{"formula": "Lu1 O4 Y1", "sg": "Cm", "xc": "derived from HSE06, and from the study of self-trapping (r²SCAN, with the carrier's self-interaction removed), with any spin-orbit correction", "computed band gap, with any spin-orbit shift, less the depth of the self-trapped hole's level [eV]": 3.95}
{"formula": "MgO", "sg": "Fm-3m", "xc": "derived from HSE06, and from the study of self-trapping (r²SCAN+rVV10, with the carrier's self-interaction removed), with any spin-orbit correction", "computed band gap, with any spin-orbit shift, less the depth of the self-trapped hole's level [eV]": 5.55}
{"formula": "B3 O6 Sb1", "sg": "C2", "xc": "derived from HSE06, and from the study of self-trapping (r²SCAN, with the carrier's self-interaction removed), with any spin-orbit correction", "computed band gap, with any spin-orbit shift, less the depth of the self-trapped hole's level [eV]": 3.81}
{"formula": "TiSnO4", "sg": "P-421m", "xc": "derived from HSE06, and from the study of self-trapping (r²SCAN, with the carrier's self-interaction removed), with any spin-orbit correction", "computed band gap, with any spin-orbit shift, less the depth of the self-trapped hole's level [eV]": 2.25}
{"formula": "Bi2 Ge2 O7", "sg": "C2/m", "xc": "derived from HSE06, and from the study of self-trapping (r²SCAN, with the carrier's self-interaction removed), with any spin-orbit correction", "computed band gap, with any spin-orbit shift, less the depth of the self-trapped hole's level [eV]": 1.71}
{"formula": "Mg3 S2 Se1", "sg": "Cc", "xc": "derived from HSE06, and from the study of self-trapping (r²SCAN, with the carrier's self-interaction removed), with any spin-orbit correction", "computed band gap, with any spin-orbit shift, less the depth of the self-trapped hole's level [eV]": 3.11}
{"formula": "Sc4In2O9", "sg": "P-3c1", "xc": "derived from HSE06, and from the study of self-trapping (r²SCAN, with the carrier's self-interaction removed), with any spin-orbit correction", "computed band gap, with any spin-orbit shift, less the depth of the self-trapped hole's level [eV]": 3.96}
{"formula": "θ-alumina", "sg": "C2/m", "xc": "derived from HSE06, and from the study of self-trapping (r²SCAN, with the carrier's self-interaction removed), with any spin-orbit correction", "computed band gap, with any spin-orbit shift, less the depth of the self-trapped hole's level [eV]": 4.49}
{"formula": "aragonite calcium carbonate", "xc": "derived from HSE06, and from the study of self-trapping (r²SCAN+rVV10, with the carrier's self-interaction removed), with any spin-orbit correction", "computed band gap, with any spin-orbit shift, less the depth of the self-trapped hole's level [eV]": 4.21}
{"formula": "alpha-cuprous aluminum tetrachloride", "xc": "derived from HSE06, and from the study of self-trapping (r²SCAN, with the carrier's self-interaction removed), with any spin-orbit correction", "computed band gap, with any spin-orbit shift, less the depth of the self-trapped hole's level [eV]": 3.82}
{"formula": "ZnMoO4", "sg": "P2/c", "xc": "derived from HSE06, and from the study of self-trapping (r²SCAN+rVV10, with the carrier's self-interaction removed), with any spin-orbit correction", "computed band gap, with any spin-orbit shift, less the depth of the self-trapped hole's level [eV]": 2.17}
{"formula": "Ge1 O4 Sn1", "sg": "P-42_1m", "xc": "derived from HSE06, and from the study of self-trapping (r²SCAN, with the carrier's self-interaction removed), with any spin-orbit correction", "computed band gap, with any spin-orbit shift, less the depth of the self-trapped hole's level [eV]": 1.72}